Crystal & Symmetry & Case & Method & Remark & Result & measured \\
\hline
NbS$_{2}$IBr & P-1 & cell parameters taken from NbSe$_{2}$IBr & r2SCAN+D3(BJ) & without LO-TO splitting & highest Γ-point phonon frequency 587 1/cm & - \\
Rb$_{2}$ZrCl$_{6}$ & R-3 & - & r2SCAN+D3(BJ) & - & E$_{f}$ -2.34 eV/atom & - \\
Cu$_{2}$CaGeTe$_{4}$ & I-42m & - & DFT (PBEsol) & doubtful & directionally averaged hole effective mass (harmonic mean) 0.467 mₑ & - \\
Cs$_{2}$Ag$_{2}$SeTe & P4mm & cell parameters taken from Cs$_{2}$Na$_{2}$SeTe & mBJ & - & computed VBM–CBM gap 2.04 eV & - \\
Pd$_{2}$Ag$_{3}$ & C2/m & - & SOGGA & - & average volume per atom 15.5 A^3/atom & - \\
Cu2InGa & P4/mmm & - & optPBE-vdW & - & E$_{f}$ 0.09 eV/atom & - \\
Hg$_{2}$Cd$_{4}$SeTe$_{5}$ & P3m1 & - & r2SCAN meta-GGA & without LO-TO splitting & highest Γ-point phonon frequency 165 1/cm & - \\
Ti2Pd2GeSi & R3m & - & DFT (PBEsol) & - & directionally averaged hole effective mass (harmonic mean) 0.897 mₑ; G$_{Hill}$ 58.59 GPa; Young's modulus E in the Hill approximation 156.0 GPa; elastic modulus C$_{11}$ 247.8 GPa; elastic modulus C$_{12}$ 115.4 GPa & - \\
beta-Si3N4 & P63/m & +0.5% biaxial strain in the (0001) plane & TPSSh & - & computed direct band gap 5.570 eV & unstrained Si3N4 (c (cubic), Fd-3m): band gap 4.8 eV \\
Pt2CuAl & Fm-3m & - & EAM (force field) & without LO-TO splitting & highest Γ-point phonon frequency 249 1/cm & - \\
AgInGa4Te4Se4 & P-42m & - & DFT (PBEsol) & - & electron effective mass m* 0.07 mₑ & - \\
AgInSeS & I212121 & - & HISS & - & computed VBM–CBM gap 1.78 eV & - \\